reduced-density amorphous InGaZnO4 (ρ = 5.24 g cm⁻³), In atom (neighbours O at 2.06, 2.10, 2.15 and 2.16 Å; nearest metal Zn at 2.91 Å; 1.86 Å from the defect) at an O vacancy with one H 3.8 Å away (charge 0; as H on metal; the missing O was bonded to 1 In and 2 Zn; the metals nearest to the vacant site are Zn at 1.8 Å, In at 1.9 Å, Zn at 2.1 Å, Zn at 2.5 Å and Zn at 3.2 Å) by HSE06 on r2SCAN geometries (remark: a learned potential made the glass; this form is never the stable one in HSE06) → local s spin magnetization inside the PAW sphere 0.038 electrons, atomic p spin population (PAW sphere) 0.037 electrons, l = 2 spin population in the atom's PAW augmentation sphere 0.022 electrons